First-principles data

## Al(Me-amd)Cl2 adsorbed on Al-terminated θ-CuAl2(001), Me-amd: N,N'-dimethylacetamidinate
r2SCAN+rVV10//rev-vdW-DF2 results
remark: the same calculation in rev-vdW-DF2 missed its lab check on binding energies
G_ads (harmonic), 10 Pa, 300 °C: 0.04 eV
G_ads (harmonic), 10 Pa, 400 °C: 0.39 eV